DFT results

potassium tetraborate (space group P-1, triclinic) | vdW-DF3-opt2 | energy of formation -2.54 eV per atom [experiment: K2B4O7 (phase not stated): formation enthalpy = -796.9 kcal/mol (polycrystal, 298 K, solution calorimetry)]
PtHg (space group P4/mmm) | LDA | energy of formation -0.05 eV per atom